C18H12AgS12 (P-1) by HSE06+D3(BJ) -> average DOS within approximately ±0.4 eV of the Fermi level 0.108 states/eV per atom, Voigt–Reuss–Hill shear modulus 9.32 GPa, modulus of elasticity (Hill average) 23.49 GPa, Poisson's ratio (Hill) 0.260
Sc2Pt9Ga (P4/mmm) by DFT (r2SCAN) -> computed electronic band gap 0.0 eV
ScAg3As2O8 (C2/m), (100) plane strained biaxially by +0.8% by hybrid DFT (HSE06) -> computed electronic band gap 2.7 eV
Al5N2P2Sb (I-4m2) by revTPSS (remark: doubtful: it includes the strain energy of another functional's geometry) -> heat of formation -0.5 eV per atom
La4As2SbBi (P2/m), uniaxial strain ∥ [100]: +1.2% by hybrid DFT (HSE06) -> average DOS within approximately ±0.2 eV of the Fermi level 0.059 states/eV per atom
MgCdZn2Se2S2 (Cm) by HISS+SOC -> me* 0.19 m0
EuNiPb3 (I4mm) by DFT (r2SCAN) (remark: doubtful: it includes the strain energy of another functional's geometry) -> heat of formation -0.3 eV per atom
NiCu2Al4 (Cmmm) by BEEF-vdW -> average DOS within approximately ±0.2 eV of the Fermi level 0.200 states/eV per atom, Voigt–Reuss–Hill shear modulus 72.11 GPa, modulus of elasticity (Hill average) 179.3 GPa, Poisson's ratio (Hill) 0.243, polycrystalline longitudinal elastic wave velocity vl 6.576 km/s, transverse sound velocity vt of the polycrystalline aggregate 3.829 km/s
RuSi2 (Pnnm), in the CoSi2 lattice by N12 (remark: doubtful: it relaxed to a cell whose proportions differ from the given one's by over 8%) -> average DOS within approximately ±0.4 eV of the Fermi level 0.253 states/eV per atom
ordered Mo2Si0.5Ge0.5 (Pmc21) by DFT (PBEsol) (remark: without LO-TO splitting) -> highest phonon wavenumber at q = 0 (without LO–TO splitting) 356 cm^-1
GeSiCSn (I212121), +2% uniaxial strain along [010], other dimensions held by hybrid DFT (HSE06) -> average nearest-neighbor distance ⟨dNN⟩ 2.144 Å, minimum first-shell distance around C 1.939 Å, largest C–ligand distance in the first coordination shell 1.939 Å
Nb2MoCo (P4/mmm) by MACE-MPA-0 (machine-learned potential) -> heat of formation -0.1 eV per atom
CrRhNi2 (F222) by PBEsol+DMFT -> largest persistent d-electron local moment in the paramagnet 1.728 μ_B, highest instantaneous on-site magnetic moment of the d electrons 2.686 μ_B, quasiparticle mass renormalization 2.471
pyrochlore Y2Ru2O7 by PBEsol+DMFT -> largest persistent d-electron local moment in the paramagnet 1.684 μ_B, highest instantaneous on-site magnetic moment of the d electrons 2.080 μ_B
Hg3SnSeTe3 (R3m) by DFT (r2SCAN) -> computed electronic band gap 0.0 eV
inverse Heusler Mn2CoSi (F-43m) by DFT (r2SCAN) (remark: doubtful) -> average DOS within approximately ±0.2 eV of the Fermi level 0.455 states/eV per atom, average Fermi velocity 2.638 10⁵ m/s, spin polarisation near the Fermi level 100 %, Voigt–Reuss–Hill shear modulus 117.1 GPa, modulus of elasticity (Hill average) 284.3 GPa, elastic stiffness c11 288.6 GPa
Pb3SeTe2 (P-3m1) by r2SCANh -> computed electronic band gap 1.2 eV
ZnCd7SeTe7 (Pmm2) by M06 -> computed electronic band gap 1.7 eV
C10H10F6IN2P (C2/m) by r2SCAN+D3(BJ) (remark: without LO-TO splitting) -> highest phonon wavenumber at q = 0 (without LO–TO splitting) 3241 cm^-1
Ca2CoNi3 (C2/m), uniaxial strain ∥ [010]: +1.2% by DFT (PBEsol) -> net spin moment 0.0 μ_B/atom
TlSnSbBr6 (P312), biaxially strained by -3.6% in the (0001) plane, cell otherwise fixed by DFT (r2SCAN) -> computed smallest valence-to-conduction band gap at the same k-point 2.065 eV
Ni5LiP (P4/mmm), uniaxial strain ∥ [110]: +3% by PET-OMat-S (machine-learned potential) -> energy relative to the unstrained structure 4.981 meV atom⁻¹, tension-positive uniaxial stress 4.443 GPa
Ba2PtNiO6 (Fm-3m) by MACE-MPA-0 (machine-learned potential) -> Voigt–Reuss–Hill shear modulus 56.65 GPa, modulus of elasticity (Hill average) 145.8 GPa, Poisson's ratio (Hill) 0.286, polycrystalline longitudinal elastic wave velocity vl 5.004 km/s, transverse sound velocity vt of the polycrystalline aggregate 2.738 km/s, elastic-constant Debye temperature TD 379.7 K
Ba2TiNbO6 (P4/mmm) by AM05 -> average DOS within approximately ±0.2 eV of the Fermi level 0.222 states/eV per atom
C6H6Se4 (P21), 0.5 GPa by rVV10 (remark: doubtful) -> direction-averaged hole mass mh (harmonic mean) 1.485 m0
C16H28AgN2O2 (C2/c) by HSE06+D3(BJ) (remark: doubtful: it includes the strain energy of another functional's geometry) -> heat of formation -0.1 eV per atom
ordered PbSe0.5S1.5 (Pmc21) by hybrid DFT (HSE06) -> heat of formation -0.3 eV per atom
Ba4W2SO7 (C2/m) by mBEEF -> average DOS within approximately ±0.4 eV of the Fermi level 0.326 states/eV per atom
RbCuMgS2 (Cmme) by PET-OMAD-S (machine-learned potential) -> heat of formation -1.0 eV per atom
ordered Ge1.5Si1.5N4 (R3), uniaxial strain ∥ [0001]: -3% by DFT-LDA -> direction-averaged hole mass mh (harmonic mean) 1.241 m0
NbPd6Cu (Cmmm), Cmmm ordering by DFT (r2SCAN) -> heat of formation -0.3 eV per atom
Au2Cu3NiSn2 (Amm2) by MACE-MPA-0 (machine-learned potential) -> heat of formation 0.0 eV per atom